DFT results

| formula | space group | theory | density of states within about 0.4 eV of the Fermi energy [states/eV per atom] | Γ-point frequency of the computational cell's topmost phonon branch [cm^-1] |
|---|---|---|---|---|
| tetragonal HfTa$_3$In$_8$ | I4/mmm, tetragonal | r2SCAN | 0.417 | 175.7 |